First-principles data

With PBEsol on HSE06 geometries, we obtain for a C vacancy with 3 N in place of 3 Si beside it (charge -3; 3.8 Å into the 4H-SiC from the interface at the Si face (0001) of 4H-SiC; nearest its centre are N at 0.9 Å, C at 2.0 Å and Si at 2.0 Å) in a stack of SiO2/4H-SiC stack with (0001) and (000-1) interfaces (remark: atoms' shifts narrowly missed their lab check; one small model of the interface; includes a wider rearrangement of the stack; atoms move off their sites) an initial-state shift in the 1s binding energy of one carbon atom caused by the defect centered 5.1 Å away of -0.78 eV and an initial-state shift in the 1s binding energy of one carbon atom caused by the defect centered 5.9 Å away of -0.83 eV.